Task: estimate the DFT (r2SCAN) result for an In atom (neighbours O at 2.08, 2.09, 2.18, 2.21 and 2.23 Å; nearest metal Ga at 3.08 Å; 4.6 Å from the defect) at an O vacancy (charge +1; the missing O was bonded to 1 In, 1 Ga and 1 Zn; nearest metals Ga at 1.7 Å, Zn at 2.1 Å, In at 2.4 Å, Zn at 3.0 Å and Ga at 3.5 Å) in InGaZnO4 in the amorphous phase (remark: not checked against measurements; a learned potential made the glass; this method's Ga and In couplings were 30 to 70% too small in two measured radicals; the isotropic part lacks core polarization; this form is never the stable one in HSE06).
Answer: isotropic ¹¹⁵In hyperfine coupling 50.6 MHz, principal ¹¹⁵In hyperfine value (smallest in size) 48.7 MHz, principal ¹¹⁵In hyperfine value (middle in size) 48.9 MHz and principal ¹¹⁵In hyperfine value (largest in size) 54.1 MHz